{"compound": "MgZn7Se8", "space_group": "C2", "method": "DFT-r2SCAN", "density [g cm⁻³]": 4.99, "E_compound − E_competing phases [meV/atom]": 6, "cohesive energy [eV atom⁻¹]": 2.93}
{"compound": "orthorhombic Li₂C₂", "space_group": "Immm", "method": "DFT-HSE06", "calculated smallest direct gap [eV]": 4.68}